Calculated properties

When adsorbed CHNH2 splitting into adsorbed NH2 and CH on θ-CuAl2(101) (Al/Cu-terminated) is calculated with harmonic transition-state theory on r²SCAN+rVV10//rev-vdW-DF2 (remark: the same calculation in rev-vdW-DF2 missed its lab check on barriers), the log10 of the forward rate coefficient in s⁻¹ at 200 °C is 4.3, the log10 of the forward rate coefficient in s⁻¹ at 300 °C is 6.0, the log10 of the forward rate coefficient in s⁻¹ at 400 °C is 7.2 and the log10 of the reverse rate constant in s⁻¹ at 300 °C, per site at unit coverages is -2.5.
We ran HSE06 on r²SCAN geometries on an O atom (neighbours In at 2.05 Å (which has 5 O), In at 2.05 Å (4 O), In at 2.19 Å (6 O); 3.08 Å from the defect) at an O vacancy with one H 2.4 Å away (charge 0; as H on metal; the missing O was bonded to 2 In and 1 Zn; the metals nearest to the vacant site are In at 1.9 Å, In at 2.3 Å, Zn at 2.4 Å, In at 3.2 Å and Zn at 3.3 Å) in amorphous InGaZnO4 of low density (5.53 g/cm³) (remark: not checked against measurements; a learned potential made the glass; this form is never the stable one in HSE06) and found that its ¹⁷O isotropic hyperfine coupling constant is -34.1 MHz, its principal ¹⁷O HFCC (smallest in magnitude) is -17.4 MHz, its intermediate-magnitude principal value of the ¹⁷O hyperfine tensor is -18.5 MHz and its principal ¹⁷O hyperfine coupling constant of largest magnitude is -66.3 MHz.
When the band of the C-H stretch of CH3 bonded to two Rh (the lower in wavenumber of 2 such; one mode per cell) at the reacting site after the step OMe* → O* + CH3* (earlier: OMe is adsorbed alone) on pristine Rh(111) slab (lateral cell size 1.0 nm²) is calculated with DFT (PBEsol) (remark: such values missed their lab check in r2SCAN+rVV10; the product may have lower forms), the harmonic frequency ω is 2305 cm-1.
We ran r²SCAN-D4/SMD//B3LYP-D4 on the aqueous oxidation of the Ge-H bond of Ge(GeH3)3-H (a germanium cluster model) by H2O2 with HCl (3 extra explicit H2O, preassociated etchant at 1 mol/L, concerted oxidation) (remark: this method missed its lab check) and found that its G_rel of the reactant complex (RC) at 25 °C, with the infinitely separated reactants set to zero is 29.5 kJ mol⁻¹, its ΔG‡ relative to separated reactants (Ge-O and H-O forming, Ge-H and O-O breaking, 25 °C) is 73.0 kJ mol⁻¹ and its ΔG of the product complex vs. separated reactants (25 °C) is -349.8 kJ mol⁻¹.
When Al–acac bond scission (Al(acac)(CH3)* → Al(CH3)* + acac*) over Al/Ru-terminated RuAl(110) (acac: acetylacetonate) is calculated with RPBE//rev-vdW-DF2 (remark: this method puts whole depositions too far uphill), the ΔE_rxn (species adsorbed separately) is 0.28 eV.
We ran DFT (r2SCAN) on the oxygen–aluminum complex (O_i–Al_Y) in C-type Y2O3 (charge -2, C1 symmetry, local vibrational mode: the 5th highest of 5) (remark: its lab check passed, but had no case like this; may lie within the host's longitudinal optical band) and found that its harmonic frequency ω is 641 cm-1 and its harmonic wavenumber after ¹⁶O → ¹⁸O isotopic substitution of the defect's oxygen is 635 cm-1.
We ran RPBE on diffusion of Zn along the (10-13)[1-210] symmetric tilt GB in hcp Ru (remark: the same calculation in r2SCAN missed its lab check) and found that its Zn–V pair migration energy along [1-210] (Ru sites) is 1.24 eV and its Zn–V pair migration energy along [30-3-2] (Ru sites) is 2.85 eV.
We ran hybrid DFT (HSE06) on a Si dangling bond (backed by two Si and one O) with added F near the interface of Al-doped HfO2/SiO2 on Si(001) (bottom interface Si(001)/SiO2, no. 4, 0.5 Å on the Si side) (remark: one site in one model; the site was built around H, so may be tight; a lower structure may be missing; not checked against measurements) and found that its binding energy referenced to interstitial fluorine 6.6 Å inside the silicon (positive when bound, Fermi level at the silicon valence band edge) is 2.80 eV, its energy released on capture of an interstitial F atom from 6.6 Å inside the Si with the Fermi level midway between the VBM and CBM of Si is 3.64 eV and its energy cost of moving the bound F to an interstitial site 6.6 Å into the Si when the Fermi level lies at the Si conduction band minimum (CBM) is 3.58 eV.
We ran DFT-LDA on Pca2₁ ZrO2 with 3.12% Y on cation sites and 1.56% Cl on anion sites (0 GPa, Zr31YO63Cl quasirandom supercell, single configuration) (remark: not checked against measurements) and found that its ε_∞ (mean) is 5.50.
When Fe on Sn's site in rutile SnO2 [P42/mnm] (in its lowest form at each charge) is calculated with DD-r²SCAN (remark: not checked against measurements), the trace of the relaxation volume tensor for q = +1, E_F at the VBM is -9.2 Å^3 and the relaxation volume of the defect with charge +1, electron chemical potential at the CBM is -0.6 Å^3.
When a single Pd adatom at a B step (with a triangular microfacet) of Au(111) is calculated with transition-state theory on RPBE with r²SCAN+rVV10's prefactor (remark: the same calculation in r2SCAN+rVV10 missed its lab check on barriers), the jump rate per path over the step edge to the lower terrace at 25 °C is 5500 s⁻¹, the jump rate per path over the step edge to the lower terrace at 100 °C is 300000 s⁻¹, the jump rate per path over the step edge to the lower terrace at 250 °C is 2.8e+07 s⁻¹ and the jump rate per path over the step edge to the lower terrace at 400 °C is 3.6e+08 s⁻¹.
We ran r²SCAN+rVV10 on the reaction Sn-O + NH3 → Sn-NH2 + H-O of one molecule with one Sn-O bond in vitreous ZnSnO3 (reaction at one typical 2.03 Å bond, where the attacked Sn has 6 O ligands and the departing O binds 1 Zn and 2 Sn at 106° and 128° to that bond) (remark: barely checked against measurements; a learned potential made the glass; other bonds change too; probably about 0.2 eV too low, to judge by coupled cluster on molecules; the search is unsure in glasses with a metal; includes the molecule's move from another atom, where it may react more easily; a higher saddle may lie on the way) and found that its E_a (from the molecule's lowest state next to the bond) is 1.27 eV.
When an O atom (of a hydroxyl; neighbours In at 2.16 Å (which has 6 O), In at 2.25 Å (5 O); H at 0.981 Å; 0.98 Å from the defect) at interstitial H (charge +1; as a hydroxyl; nearest metals In at 2.6 Å, In at 2.6 Å, In at 2.6 Å, In at 2.8 Å and In at 3.4 Å) in amorphous In-Zn oxide (In:Zn = 5:1) (1 eV broadening, energy scale calibrated to ZnO's measured peak) is calculated with r²SCAN with half a core hole (remark: not checked against measurements; a learned potential made the glass), the O K-edge absorption cross section at the 1st of 3 peaks is 0.76 Mb, the σ_peak (O K-edge, 2nd of 3 peaks) is 1.30 Mb and the σ_peak (O K-edge XAS, peak 3 of 3) is 0.49 Mb.
We ran r²SCAN molecular dynamics on the S primary knock-on atom (PKA) in MoS2 (2H polytype, bonded to 3 Mo, 150-atom supercell at 0 K, r2SCAN+rVV10 lattice, recoil along [-1 0.24 0.76 0.03], 38° off a bond direction, passing 0.9 Å from the S atom 3.0 Å ahead) and found that its maximum kinetic energy of any atom other than the PKA at a recoil energy of 6.91 eV is 1.1 eV, its maximum kinetic energy of any atom other than the PKA at a recoil energy of 9.95 eV is 1.4 eV, its maximum kinetic energy of any atom other than the PKA at a recoil energy of 11.9 eV is 1.6 eV, its maximum kinetic energy of any atom other than the PKA at a recoil energy of 14.3 eV is 1.9 eV, its maximum kinetic energy of any atom other than the PKA at a recoil energy of 17.2 eV is 2.1 eV and its maximum kinetic energy of any atom other than the PKA at a recoil energy of 18.8 eV is 2.2 eV.
We ran LAK ΔSCF on r²SCAN geometries on a Zn atom (with a share of the trapped electrons; neighbours O at 1.97, 2.04 and 2.10 Å; nearest metal Zn at 2.58 Å; 1.64 Å from the defect) at an O vacancy with one H 2.2 Å away (charge -1; as H on metal; the missing O was bonded to 4 Zn; the metals nearest to the vacant site are Zn at 1.6 Å, Zn at 1.6 Å, Zn at 1.9 Å, Zn at 2.3 Å and Zn at 3.4 Å) in amorphous In-Zn mixed oxide with a molar In-to-Zn ratio of 1:5 (remark: not checked against measurements; a learned potential made the glass; it may ionize in a larger cell; metals trap two of the electrons, and in HSE06 such forms are almost never as stable as charge +1; without the cell's charged background, about 0.2 eV higher per unit of positive charge) and found that its XPS chemical shift ΔE_b of the Zn 2p level relative to its mean in the defect-free film is -0.14 eV.
We ran DFT (r2SCAN) on an O vacancy holding two H (charge +2) in amorphous Ga-Zn mixed oxide with a molar Ga-to-Zn ratio of 1:5 (remark: not checked against measurements; a learned potential made the glass; without the cell's charged background, about 0.2 eV higher per unit of positive charge; with the core hole its sign may differ; some sites include a lasting rearrangement of the glass) and found that its defect-induced change in the average initial-state 1s binding energy of the same non-hydroxyl oxygen atoms within 4 Å of the defect (mean across 7 sites) is 0.15 eV, its lowest of 7 per-site averages of the initial-state O 1s XPS binding energy shift for non-hydroxyl oxygen within 4 Å of the defect, with respect to the same atoms in its absence is -0.02 eV and its defect-induced change in the average initial-state 1s binding energy of the same non-hydroxyl oxygen atoms within 4 Å of the defect (maximum across 7 sites) is 0.23 eV.
When a rhodium-on-yttrium substitution (RhY) in rhombohedral YOF is calculated with DFT (r2SCAN) (remark: the spin is unsure), the N_unpaired (q = +3) is 1, the N_unpaired (q = +2) is 0.0, the N_unpaired (q = +1) is 1, the N_unpaired (q = 0) is 2, the N_unpaired (q = -1) is 1 and the N_unpaired (q = -2) is 0.0.
We ran optB88-vdW//rev-vdW-DF2 on SiH4(ads) → SiH3(ads) + H(ads) over Cl-precovered (8.2 per nm²) Ru/Si-terminated RuSi(110) of the CsCl type (simulation cell of 0.97 nm² in the surface plane) (remark: the same calculation in rev-vdW-DF2 missed its lab check on clean surfaces' barriers; the layer has a lower arrangement that the search missed; the surface itself rearranges; the layer rearranges into a higher form than its reference, and a lower one may exist; the search may have missed a lower arrangement of the layer; any barrier to entering the layer is left out) and found that its TS energy vs. gas-phase reactant is -0.39 eV.
We ran HSE06-D3(BJ)//r²SCAN+rVV10 on the reaction O-Ni(iPr-amd)* + H2 → O-NiH* + HiPr-amd (co-reactant's ligand exchange; following O-H* + Ni(iPr-amd)2 → O-Ni(iPr-amd)* + HiPr-amd; the grafted Ni is bonded to one O and one OH of the surface; iPr-amd = N,N'-diisopropylacetamidinato) on OH-terminated α-cristobalite SiO2(101), 4.9 single SiOH/nm² (1.63 nm² slab cell) (remark: not checked against measurements; the reference surface isn't in its lowest form; the reference surface relaxed to a lower form; the surface has already gained unpaired spins) and found that its adsorption energy before reaction, E(adsorbed) − E(separated) is -0.39 eV.
We ran PBE0-D3(BJ)/SMD//B3LYP-D4 on the breaking of the P–O linkage by H3PO4 in water for phosphosilicate glass modeled as the PO(OH)2-OPO(OH)2 cluster (associative alternative to the lowest reaction path identified, at 1 M etchant with 3 more explicit waters) (remark: this method missed its lab check) and found that its free energy of activation ΔG_act (25 °C, max. rise from reactants or any prior minimum) is 115.4 kJ mol⁻¹.
We ran hybrid DFT (HSE06) on interstitial O near the interface of amorphous Al2O3 on amorphous In3GaZn2O8 (1.4 Å into the amorphous Al2O3 from interface 2, bonded to 1 Al + 2 O at charge +2, bonded to 3 Al + 1 In at charge -2) (remark: one site in one model; a metastable level; this method missed its lab check) and found that its (0/-1) charge transition level above the VBM of amorphous In3GaZn2O8 is 1.66 eV, its trap depth below the conduction band of amorphous In3GaZn2O8, 0/-1 transition is 0.60 eV, its (0/-1) charge transition level above the VBM of amorphous Al2O3 is 2.11 eV and its trap depth below the conduction band of amorphous Al2O3, 0/-1 transition is 3.33 eV.
We ran transition-state theory on RPBE with r²SCAN+rVV10's prefactor on one Pd adatom at the triangular-microfaceted B step of the Zn(0001) surface (remark: the same calculation in r2SCAN+rVV10 missed its lab check on barriers; a lower route may have been missed; a lower site may have been missed; the adatom is metastable, as it's lower once it enters or rearranges the surface; the prefactor is assumed, and may be tenfold off) and found that its exchange-mediated step-descent rate per path, 25 °C is 290000 s⁻¹, its exchange-mediated step-descent rate per path, 100 °C is 6.7e+06 s⁻¹, its exchange-mediated step-descent rate per path, 250 °C is 2.4e+08 s⁻¹ and its exchange-mediated step-descent rate per path, 400 °C is 1.7e+09 s⁻¹.
When the reaction O-H* + ZrBr4 → O-ZrBr3* + HBr (first ligand exchange) on hydroxylated monoclinic ZrO2(-111), with 4.5 bridging OH per nm² (1.33 nm² cell) is calculated with r²SCAN+rVV10, the d_Zr-O (new bond, final state) is 2.12 Å.
When Ca-doped polar orthorhombic HfO2 (Pca2₁) with Ca on 6.25% of cation sites and charge-compensating vacancies on 3.12% of O sites ((111) film biaxially strained by +2%, one Hf30Ca2O62 SQS, P reversal in 32 f.u., lowest path found, path unconstrained) is calculated with DFT (PBEsol) (remark: not checked against measurements; the path passes a structure below both polar states), the switching barrier E_b is 19.7 meV per formula unit.
We ran PBEsol ΔSCF on r²SCAN+rVV10 geometries on a surface Cu atom (bonded to H and 9 Cu, and to Si of the adsorbate; level with the adsorbate-free surface's top heavy atom; one of 2 alike) beside intact adsorbed SiH2(NMe2)2 on pristine copper (111) substrate (adsorbate coverage of 1.14 per nm²) (remark: its lab check passed, but had no case like this) and found that its Cu 2p3/2 core-level binding energy (CLBE, Fermi-level reference, aligned to one measured peak) is 933.36 eV and its copper 2p3/2 core-electron binding energy shift (ΔCEBE) from the same level in the substrate is 0.55 eV.
When a Si dangling bond (backed by two Si and one O) (charge 0; spin moment 1 μB; 0.5 Å into the Si from the interface; nearest its centre are Si at 0.0 Å, O at 1.7 Å and Si at 2.4 Å) in a stack of HfO2/Si(001) interface is calculated with PBEsol on HSE06 geometries (remark: atoms' shifts narrowly missed their lab check; one small model of the interface), the initial-state O 1s BE with the defect minus that without it, for one atom 3.7 Å from the defect center is -0.01 eV, the defect-induced Si 2p core-level binding energy shift (initial-state approximation, mean of 2 atoms at 3.7 Å from the defect centre) is 0.01 eV, the initial-state O 1s BE with the defect minus that without it, for one atom 3.8 Å from the defect center is -0.01 eV, the initial-state Si 2p BE with the defect minus that without it, for one atom 3.9 Å from the defect center is 0.00 eV, the initial-state O 1s BE with the defect minus that without it, for one atom 4.0 Å from the defect center is 0.01 eV and the defect-induced Si 2p core-level binding energy shift (initial-state approximation, mean of 2 atoms at 4.0 Å from the defect centre) is 0.01 eV.
When an ordered monolayer of the phosphonic acid C8H19O3P (R-PO(OH)2 → RPO3H* + H*, R = octyl, H* on a surface anion) on bare GaN(10-10) surface (areal density 3.04 nm⁻², 1-molecule supercell) is calculated with r²SCAN+rVV10 on rev-vdW-DF2 geometries (remark: this kind of calculation missed its lab check; such changes were mostly too negative; protons moved, so the layer isn't quite the equation's product), the coating-induced work function change Δφ from the vacuum level shift under flat-band conditions is 0.61 eV.
We ran PBEsol on HSE06 geometries on the zinc–silicon complex (ZnGa–SiGa) in beta-Ga2O3 (charge +1, spin 1/2, on the Ga site with 4 O at a mean 1.84 Å and the Ga site with 4 O at a mean 1.84 Å, about C1 symmetry, nucleus: Zn with 4 O at 1.88 to 2.02 Å, part of the defect, 2.02 Å from the atom with the most spin) and found that its ⁶⁷Zn quadrupolar coupling constant C_Q is -23.4 MHz and its integrated spin magnetization in the atom's Voronoi volume is 0.014 electrons.
When interstitial K in Al2SbAs [P-4m2] (an ordered alloy, in the growth that favours it most, with chemical potentials relative to the elements of -0.99 eV for K) is calculated with r²SCAN+rVV10 with HSE06 band edges (remark: a lower state may be missing; not checked against measurements), the charge-state +1 formation energy (E_F at the VB maximum) is 1.81 eV and the formation energy with the Fermi level at midgap is 2.48 eV.
We ran DFT (r2SCAN) on wz-ZnO with a cation-site Mn concentration of 4.17% (0 GPa, Zn46Mn2O48 quasirandom supercell, single configuration) (remark: not checked against measurements) and found that its lattice constant a is 3.241 Å and its c-axis lattice parameter is 5.220 Å.
We ran harmonic transition-state theory on optB88-vdW//rev-vdW-DF2 on the reaction MeCpH* → (MeCp)* + H* on Al-terminated D023-ZrAl3(110) (MeCpH: 1-methylcyclopentadiene) (remark: the same calculation in rev-vdW-DF2 missed its lab check on barriers) and found that its log10 of the forward rate coefficient in s⁻¹ at 200 °C is 5.3, its log10 of the forward rate coefficient in s⁻¹ at 300 °C is 6.8, its log10 of the forward rate coefficient in s⁻¹ at 400 °C is 7.9, its log10 of the reverse rate constant in s⁻¹ at 300 °C, per site at unit coverages is 2.1 and its reactive sticking coefficient at 300 °C (log10) is -1.0.
We ran r²SCAN with HSE06 band edges on a calcium-on-indium substitution (CaIn) in ordered In0.25Al0.75As [P-43m, No. 215] (ordered alloy) (remark: a further charge may be stable; this method missed its lab check) and found that its most positive stable charge state is 0.00 e and its minimum stable charge q_min is -1 e.